First-principles data

Crystal & System & Theory & Remark & Result \\
\hline
PCl$_{3}$ on amorphous SiO$_{2}$ with 4.1 OH/nm² & coverage 0.69 per nm², intact & r2SCAN+rVV10 & this method missed its lab check; one small patch, and a learned potential made the glass; the surface is metastable, as it has a lower form & ΔE$_{ads}$ (negative means binding) -0.63 eV \\
atomic H adsorbed on hydroxylated monoclinic HfO2(-111), with 2.3 terminal OH and 2.3 bridging OH per nm² & coverage 0.76 per nm² & rev-vdW-DF2//r2SCAN+rVV10 & not checked against measurements; a bond of the surface opens & ΔE$_{ads}$ (negative means binding) -0.88 eV; adsorption energy using one-half the total energy of free H$_{2}$ as the zero 1.55 eV \\
NMe3 adsorbed on bare α-Al2O3(0001) & coverage 0.73 per nm², intact & r2SCAN+rVV10 & - & ΔE$_{ads}$ (negative means binding) -2.29 eV \\
HF on the 2×1 reconstructed Si(100) surface terminated by one Cl per dimer atom & coverage 0.85 per nm², intact & CCSD(T)-corrected RPA+rSE//r2SCAN+rVV10 & not checked against measurements & ΔE$_{ads}$ (negative means binding) -0.18 eV \\
BH$_{2}$OC(CH$_{3}$)(CHC(CH$_{3}$)(O))* on Ru(0001) & - & optB88-vdW//rev-vdW-DF2 & the same calculation in rev-vdW-DF2 missed its lab check & binding energy to the surface (negative if bound) -2.51 eV; formation energy (gas-phase reference states: BH$_{3}$, H$_{2}$O, CH$_{4}$, H$_{2}$) 0.97 eV \\